At the PBEsol+DMFT level, Sn$_4$Mn$_4$YGd$_2$ (Immm) (remark: not the ground state; 4f levels left out) shows a calculated energy band gap of 0.00 eV.
At the TASK level, Be$_3$HgS$_3$Se (Pmm2) shows a calculated energy band gap of 2.78 eV.
Experimentally, Pu (Im-3m) has a band gap of 0 eV (ε, bcc, metallic, no gap). According to HISS, epsilon-Pu (Im-3m) (remark: not the ground state) has a calculated energy band gap of 0.00 eV.
At the HSE06 hybrid DFT level, AlIrTiCa (F$\bar{4}$3m) shows a calculated energy band gap of 1.33 eV.
At the r2SCAN meta-GGA level, RuTiZrPb$_3$O$_9$ (Amm2) (+2.4% isotropic strain within the (100) plane) shows a calculated energy band gap of 0.00 eV.
At the DFT-LDA level, Zr2IrNiGe4 (Pm) shows a calculated energy band gap of 0.00 eV.
At the PBEsol+SOC level, NiIr$_6$Ru (P4/mmm) shows a calculated energy band gap of 0.00 eV.
According to PBEsol+DMFT, double perovskite Pb2FeMoO6 (cell parameters taken from Ba2FeMoO6) has a calculated energy band gap of 0.00 eV.
According to BLYP, ScCs$_2$Cl$_5$ (P4/mmm) has a calculated energy band gap of 3.50 eV.
According to HSE06 hybrid DFT, Cd7HgS7Se (R3m) has a calculated energy band gap of 1.11 eV.
According to HSEsol, GaAlSSe$_2$ (Cc) has a calculated energy band gap of 2.71 eV.
According to HSE06 hybrid DFT, NiPt$_8$ (I4/mmm) has a calculated energy band gap of 0.00 eV.
According to r2SCANh, VCrRbCl$_6$ (P$\bar{3}$1c) (+1% isotropic strain within the (0001) plane) has a calculated energy band gap of 1.59 eV.
According to HSE06+D3(BJ), ReV$_2$S$_6$ (Cm) (+1.5% [010] uniaxial strain) has a calculated energy band gap of 0.00 eV.
According to HSE06 hybrid DFT, Ga$_5$Cd$_3$Mg (Fmm2) has a calculated energy band gap of 0.00 eV.
At the DD-r2SCANH level, SnSi3O6 (R-3) shows a calculated energy band gap of 2.45 eV.
At the HSE06 hybrid DFT level, Zn$_6$MgSe$_5$Te$_2$ (R3m) shows a calculated energy band gap of 1.25 eV.
In experiments on unstrained LaAlO3 (perovskite), the band gap is 5.6 eV (d-state bandgap). According to HSE12, LaAlO$_3$ (LAO) (Imma) (lattice parameters set to LaVO$_3$ values) has a calculated energy band gap of 5.76 eV.
According to r2SCAN meta-GGA, Ti2SiGe (C2/m) (-1% biaxial strain in the (100) plane) has a calculated energy band gap of 0.00 eV.
According to PBEsol+DMFT, Ti$_6$CSe$_2$ (C2/m) has a calculated energy band gap of 0.00 eV.
At the HSE06 hybrid DFT level, NiPt$_2$Ti$_3$ (P2$_1$/m) (remark: doubtful: it relaxed to a cell whose proportions differ from the given one's by over 8%) shows a calculated energy band gap of 0.00 eV.
At the HSE06 hybrid DFT level, Pb$_3$Mg$_3$Se$_2$Te$_4$ (P3m1) shows a calculated energy band gap of 0.87 eV.
According to HSE06 hybrid DFT, CrRbTeO$_6$ (P312) (under an applied pressure of 15 GPa) has a calculated energy band gap of 2.58 eV.
At the PBEsol+DMFT level, Mn$_2$N (dimanganese nitride) (P6$_3$/mmc) shows a calculated energy band gap of 0.00 eV.
According to GW (G₀W₀@r2SCAN), CO2 (R-3c) has a calculated energy band gap of 10.78 eV.
According to TPSSh, Cd$_2$PbSeTe$_2$ (P3m1) (under an applied pressure of 2 GPa) has a calculated energy band gap of 1.11 eV.
At the HSE06 hybrid DFT level, Y8C2BiPb3 (Amm2) shows a calculated energy band gap of 0.00 eV.
According to r2SCAN meta-GGA, Ga$_2$RhV$_5$ (P$\bar{4}$m2) has a calculated energy band gap of 0.00 eV.
According to LAK, Co$_3$Ru$_2$Si$_{10}$ (R$\bar{3}$m) has a calculated energy band gap of 0.00 eV.
According to HSE06 hybrid DFT, PbLa$_2$SrO$_6$ (R$\bar{3}$) (lattice parameters set to CaLa$_2$PbO$_6$ values) has a calculated energy band gap of 4.47 eV.
According to r2SCAN meta-GGA, Ta$_2$ZnTiLa$_2$O$_2$ (P$\bar{4}$m2) has a calculated energy band gap of 0.00 eV.
At the HSEsol level, GaAuNb (P$\bar{6}$m2) shows a calculated energy band gap of 0.00 eV.